With r²SCAN, we obtain for TlSrRhF6 in Imma, no. 74 a mh* (∥ b) of 4.0 m0, a mh* (∥ c) of 6.0 m0 and a hole eff. mass (a direction) of 11 m0.
Calculations on Rb3ScV2O8 in P-3m1, no. 164 with r²SCAN yield a hole effective mass mh* in the (001) plane of 3.5 m0 and a mh* (∥ c) of 3.3 m0.
Calculations on Zn3B7O13F in R3c with r²SCAN yield a hole effective mass mh* in the (001) plane of 10 m0 and a mh* (∥ c) of 4.1 m0.
With r2SCAN+rVV10, we obtain for SrCa4Te5 in I4/mmm, no. 139 a hole effective mass mh* in the (001) plane of 0.60 m0 and a mh* (∥ c) of 0.65 m0.
With r2SCAN+rVV10, we obtain for Cu3(SeO3)2I2 in C2/m, no. 12 a mh* (∥ b) of 1.5 m0, a hole effective mass at 2° from the a axis of 2.5 m0 and a hole effective mass mh* at 2° from the (001) normal of 4.1 m0.
Calculations on RbLiCl2 in Cmcm, no. 63 with r2SCAN+rVV10 yield a mh* (∥ c) of 0.62 m0 and a hole eff. mass (a direction) of 41 m0.
Calculations on RaTaF7 in P21/m with r²SCAN yield an effective mass of holes at an angle of 20° to [10−1] of 8.7 m0, a mh* (∥ b) of 13 m0 and a mh* along [101] of 14 m0.
With r2SCAN+U, we obtain for La5V2O12 in C2, no. 5 a mh* (∥ b) of 3.5 m0 and a mh* (∥ c) of 4.4 m0.
Calculations on SrSi6N8 in Imm2 with r²SCAN yield a hole eff. mass (a direction) of 0.82 m0, a mh* (∥ b) of 2.6 m0 and a mh* (∥ c) of 7.1 m0.
Calculations on C8H20S2Si2 in P-1, no. 2 with r2SCAN+rVV10 yield an effective mass of holes at an angle of 3° to [11−1] of 3.6 m0, a hole effective mass at 21° from the a axis of 12 m0 and an effective mass of holes at an angle of 12° to [111] of 20 m0.
Calculations on Dy6TeO12 in R-3, no. 148 with r²SCAN yield a hole effective mass mh* in the (001) plane of 2.8 m0 and a mh* (∥ c) of 11 m0.
With r²SCAN, we obtain for Tl2Ag2TeS4 in C2/m, no. 12 a mh* (∥ b) of 0.75 m0, a hole effective mass at 10° from the a axis of 1.5 m0 and a hole effective mass mh* at 10° from the (001) normal of 2.0 m0.
With r²SCAN, we obtain for Ba2EuNbO6 in C2/c, no. 15 a hole effective mass at 19° from the a axis of 3.5 m0, a mh* (∥ b) of 4.0 m0 and a hole effective mass mh* at 19° from the (001) normal of 4.1 m0.
With r²SCAN, we obtain for SnP3O9 in P312, no. 149 a mh* (∥ c) of 22 m0.
With r²SCAN, we obtain for Zn5Al2S8 in I-4m2 a hole effective mass mh* in the (001) plane of 1.9 m0 and a mh* (∥ c) of 1.2 m0.
Calculations on Cs3Rb3Zn2O5 in Cm, no. 8 with r²SCAN yield an effective mass of holes at an angle of 16° to [101] of 7.9 m0, a mh* (∥ b) of 20 m0 and an effective mass of holes at an angle of 17° to [10−1] of 37 m0.
Calculations on C16H6Cl2N4 in P21/c, no. 14 with r2SCAN+rVV10 yield a hole effective mass at 7° from the a axis of 1.6 m0 and a hole effective mass mh* at 7° from the (001) normal of 7.7 m0.
With r2SCAN+U+rVV10, we obtain for tungsten thiotetrachloride in P-1, no. 2 a hole effective mass at 19° from the normal to the bc plane of 2.8 m0, a hole effective mass mh* at 19° from [001] of 6.4 m0 and a hole effective mass at 11° from the b axis of 11 m0.
Calculations on K3HoBi2Se6 in C2/m, no. 12 with r2SCAN+rVV10 yield a mh* (∥ b) of 0.55 m0 and a hole eff. mass (a direction) of 0.59 m0.
Calculations on CsPO2Cl2 in Pnma, no. 62 with r²SCAN yield a mh* (∥ b) of 8.3 m0, a hole eff. mass (a direction) of 14 m0 and a mh* (∥ c) of 24 m0.
With r2SCAN+rVV10, we obtain for K2ScNpS4 in P2/m, no. 10 a mh* (∥ b) of 0.18 m0, a hole effective mass at 4° from the a axis of 1.2 m0 and a hole effective mass mh* at 4° from the (001) normal of 8.9 m0.
With r2SCAN+rVV10, we obtain for SrZnCl4 in I41/a, no. 88 a hole effective mass mh* in the (001) plane of 2.4 m0 and a mh* (∥ c) of 18 m0.
Calculations on NaBaBi in P-62m, no. 189 with r2SCAN+rVV10 yield a hole effective mass mh* in the (001) plane of 0.87 m0 and a mh* (∥ c) of 0.14 m0.
Calculations on TlSeO4 in R-3 with r²SCAN yield a hole effective mass mh* in the (001) plane of 5.6 m0 and a mh* (∥ c) of 16 m0.